Computed values

Calculations on the reaction C4H10O3P* + H2O → BuPO3H2 + OH* at a full inhibitor layer of butylphosphonic acid (bound by BuPO3H2 + OH* → PC4H10O3* + H2O; 3.4 per nm²) on amorphous SiO2 with 4.1 OH/nm² (1.45 nm² cell, gas at 10 Pa) with transition-state theory on r2SCAN+rVV10 (remark: this method missed its lab check on layers' densities and losses; one patch of a glass that a learned potential made; the saddle covers only part of the step; the slab has a lower form; the top comes before the co-reactant splits) yield an Arrhenius activation energy for reaction from the adsorbed state (250 °C) of 1.37 eV, a log10(A / s⁻¹) for the reaction from the adsorbed state at 250 °C of 12.8, a log10 of the first-order rate constant for reaction of the adsorbed species, in s⁻¹, at 250 °C of -0.5, a log10 of the backward rate constant (s⁻¹) at 250 °C of 3.4 and a log10 of the reaction probability at 250 °C of -9.1.
With transition-state theory on HSE06-D3(BJ)//r2SCAN+rVV10, we obtain for the reaction [C2H5O]* + HfI4 → I* + [C2H5O]HfI3 at a full inhibitor layer of ethanol (bound by EtOH + OH* → C2H5O* + H2O; 5.9 per nm²), less one molecule per cell, on amorphous HfO2 with 6.7 OH/nm² (1.19 nm² cell, gas at 10 Pa) (remark: not checked against measurements; a lower path may exist; from a constrained structure, not a true saddle; one patch of a glass that a learned potential made; the top may be a constrained point on the way into the layer; with estimated vibrations) an Arrhenius activation energy for reaction from the adsorbed state (250 °C) of 0.59 eV, a log10 of the first-order rate constant for reaction of the adsorbed species, in s⁻¹, at 250 °C of 6.3 and a log10 of the reaction probability at 250 °C of -1.3.
Calculations on the reaction Ru(EtCp)2 → C14H17Ru* + H* (by C-H scission; Ru(EtCp)2 = bis(ethylcyclopentadienyl)ruthenium) at a full inhibitor layer of acetic acid (bound by AcOH → C2H3O2* + ½ H2; 7.4 per nm²), less one molecule per cell, on bare W(110) (1.48 nm² cell, gas at 10 Pa) with transition-state theory on optB88-vdW//r2SCAN+rVV10 (remark: not checked against measurements; with estimated vibrations) yield an Arrhenius activation energy for reaction from the adsorbed state (250 °C) of 1.56 eV, a log10 of the first-order rate constant for reaction of the adsorbed species, in s⁻¹, at 250 °C of -2.4, a log10 of the backward rate constant (s⁻¹) at 250 °C of 10.0 and a log10 of the reaction probability at 250 °C of -16.5.
Calculations on the reaction Ru(chd)(CO)3 → Ru(chd)(CO)2* + CO* (Ru(chd)(CO)3 = tricarbonyl(1,3-cyclohexadiene)ruthenium) at a full inhibitor layer of ethanol (bound by EtOH → C2H5O* + ½ H2; 5.7 per nm²) on bare Ru(0001) (1.57 nm² cell, gas at 10 Pa) with transition-state theory on optB88-vdW//r2SCAN+rVV10 (remark: not checked against measurements; from a constrained structure, not a true saddle; the inhibitors move aside, over an unknown barrier; the top may be a constrained point on the way into the layer; with estimated vibrations) yield an Arrhenius activation energy for reaction from the adsorbed state (250 °C) of 0.90 eV, a log10 of the first-order rate constant for reaction of the adsorbed species, in s⁻¹, at 250 °C of 3.4 and a log10 of the reaction probability at 250 °C of -9.9.
Calculations on the reaction N-H* + Hf(NMe2)4 → N-Hf(NMe2)3* + HNMe2 (Hf(NMe2)4 = tetrakis(dimethylamido)hafnium) at a full inhibitor layer of hexafluoroacetylacetone (enol) (bound by Hhfac + NH2* → C5HO2F6* + NH3; 1.7 per nm²), less one molecule per cell, on amorphous Si3N4, surface groups: 4.3 NH2/nm² + 4.3 NH/nm² (1.16 nm² cell, gas at 10 Pa) with transition-state theory on HSE06-D3(BJ)//r2SCAN+rVV10 (remark: not checked against measurements; its edge-sharing tetrahedra may be unusually reactive; one patch of a glass that a learned potential made; the slab has a lower form; with estimated vibrations) yield an Arrhenius activation energy for reaction from the adsorbed state (250 °C) of 0.44 eV, a log10 of the first-order rate constant for reaction of the adsorbed species, in s⁻¹, at 250 °C of 6.5, a log10 of the backward rate constant (s⁻¹) at 250 °C of 7.6 and a log10 of the reaction probability at 250 °C of -3.5.
Calculations on the reaction [C4H10O3Si]H* + MoCl5 → [C4H10O3Si]MoCl4* + HCl at a full inhibitor layer of butyltrihydroxysilane (bound by Si(nBu)(OH)3 → SiC4H11O3* + ½ H2; 5.6 per nm²), less one molecule per cell, on clean TiN (100) facet (1.78 nm² cell, gas at 10 Pa) with transition-state theory on optB88-vdW//r2SCAN+rVV10 (remark: not checked against measurements; the adsorbed precursor is ionized, so this holds only at about one per cell; with estimated vibrations) yield an Arrhenius activation energy for reaction from the adsorbed state (400 °C) of 1.81 eV and a log10 of the first-order rate constant for reaction of the adsorbed species, in s⁻¹, at 400 °C of -2.8.